Task: estimate the r2SCAN meta-GGA result for monoclinic barium aluminosilicate(11-1) (#15) (top layer AlSi, then 2 O).
Answer: outer atoms move out from slab middle (Al) -0.54 Å and outer atoms move out from slab middle (Si) -0.50 Å

Q: What does r2SCAN meta-GGA give for L21 MnPd2Ge(100) (top layer half a plane of Pd, then MnGe)?
A: The outer atoms move out from slab middle (Pd) is -0.27 Å.

Q: What does r2SCAN+rVV10 give for the (100) surface of antiperovskite Sr3SnO (Pm-3m) (ending in half a plane of Sr2O over SrSn)?
A: The outer atoms move out from slab middle (Sr) is -0.19 Å and the outer atoms move out from slab middle (O) is -0.20 Å.

Q: What does r2SCAN+U give for trigonal PdNiZnF6(10-12) (#163) (top layer 2 F, then 2 F and ZnNi)?
A: The outer atoms move out from slab middle (F) is -0.04 Å.